Calculated properties

| Compound | Symmetry | Functional | Hole effective mass along a* [m_0] | b-axis hole mass m_h,b [m_0] | Effective mass of holes in the c direction [m_0] |
|---|---|---|---|---|---|
| monoclinic Cr1 Mo1 O4 | C2/c | r²SCAN+U | 1.3 | 2.7 | 5.0 |